C14 Be2W (P63/mmc), neutral W vacancy, 36-atom cell, Be-rich by DFT (PBEsol) => energy of formation 3.35 eV
In3N2P (Cc), Ge substituting for P, 1 in 6 by DFT (r2SCAN) => energy of substitution 1.86 eV
Na2NbVS4 (P-6m2), Hf substituting for V, 1 in 4 by PBEsol+DMFT (remark: doubtful: differences from other cells or methods may come from unequal k-meshes, smearings or other settings) => maximum PM-phase persistent d-shell moment 0.691 μ_B, max. d-shell μ_inst 1.979 μ_B
VNi2Si3 (P-4m2), Bi substituting for Si (site 1 of 3), 8.33% Bi by DFT (PBEsol) (remark: doubtful: the average over energy may be far from the value at the Fermi level itself, and can even change the other way) => mean density of states in a window of roughly ±0.4 eV centred on EF 0.690 states/eV per atom